Ag2CdSeSiTe3 (Cm, no. 8) / r2SCAN+SOC (remark: The undoped crystal's own electrons and holes change the coefficient by 10 μV/K or more up to 10¹⁸ per cm³ at 600 K and up to 10¹⁹ at 900 K, and the second set's often at heavier doping and lower temperature too. Those values hang on the gap, and on giving electrons and holes the same relaxation time. r2SCAN usually makes a gap too narrow. HSE06 gives these bands a gap of 1.01 eV) / largest principal value of the undoped σ/τ tensor at 300 K 1.2e-05 ×10¹⁸ per Ω m s / largest principal value of the undoped σ/τ tensor at 600 K 0.012 ×10¹⁸ per Ω m s / largest principal value of the undoped σ/τ tensor at 900 K 0.17 ×10¹⁸ per Ω m s / undoped σ/τ along the second-best conducting axis at 300 K 8.1e-06 ×10¹⁸ per Ω m s / undoped σ/τ along the second-best conducting axis at 600 K 0.0091 ×10¹⁸ per Ω m s / undoped σ/τ along the second-best conducting axis at 900 K 0.12 ×10¹⁸ per Ω m s
Ag4SSe (P4mm, no. 99) / r2SCAN meta-GGA / optical dielectric constant 7.71 / vibrational part of the static dielectric constant 4.55 / refr. index 2.78 / birefringence Δn 0.319 / reflectance R (hν < E_g) 0.221 / electronic polarizability α_e 23.3 Å³ per formula unit